Calculated properties

Calculations on an O atom (bonded to 2 In, 1 Ga and 1 Zn; 3.25 Å from the defect) at interstitial H (charge +1; as a hydroxyl; nearest metals Zn at 2.2 Å, Zn at 2.4 Å, Zn at 2.7 Å, In at 2.7 Å and In at 2.9 Å) in amorphous form of InGaZnO₄ with LAK on r2SCAN geometries (remark: such values missed their lab check; a learned potential made the glass) yield a C_Q(¹⁷O) of -2.53 MHz.